tetragonal Be2GeO4 (space group I-42d, no. 122), temperature: 900, bands: hse06, carriers: electrons, doping: 19
functional: AMSET (r²SCAN's bands fitted to HSE06's, with spin-orbit coupling)
n-type Seebeck coefficient S (10¹⁹ cm⁻³, 900 K, AMSET): -308 μV K⁻¹
maximum n-type power factor at 900 K (AMSET): 7.1 μW/(cm K²)
zT_max (n-type, 900 K, assumed κ_lat): 0.39